compound  symmetry  case  method  remark  result
Pd₂Ni intermetallic  I4/mmm, #139  (100) face, 6.8-Å-thick slab  optB88-vdW  -  net magnetic moment 0.51 μB/atom
hafnium titanium nitride (HfTi₂N)  Cmmm, #65  -  r²SCAN+SOC  -  density of states within about 0.2 eV of the Fermi level 0.416 states/eV per atom; mean Fermi velocity 3.699 10⁵ m/s
TiMnRuSi  F-43m  neutral C interstitial, 32-atom cell, from the pure elements  MACE-MPA-0 (machine-learned potential)  -  formation energy 1.84 eV
La₃Pd₂Ag intermetallic  R3̄c, #167  neutral Ag antisite on the Pd site (AgPd), 24-atom supercell, referenced to the pure elements  r²SCAN  -  formation energy 1.32 eV
ScPd₂Ni intermetallic  P4/mmm, #123  neutral vacancy on the Pd sublattice (VPd), 32-atom supercell, referenced to the pure elements  r²SCAN  doubtful  formation energy 2.00 eV
MnAu₃ intermetallic  P6₃/mmc, #194  (0001) face, 11.7-Å-thick slab  PBEsol  not the ground state; doubtful  spin polarisation near the Fermi level -37.04 %
WReSSe₃  Pmn2₁, #31  nanosheet, 2L  rVV10  doubtful: the cells may differ in a second way, such as a distortion that only some of them made, so their differences needn't come from the stated change  work function 4.48 eV
SiS₂ (silicon disulfide)  P2₁/c, #14  Se substituting for Si (SeSi), 1 out of 12  rVV10  -  calculated widest gap near the Fermi level 1.723 eV; calculated gap between filled and empty levels 1.723 eV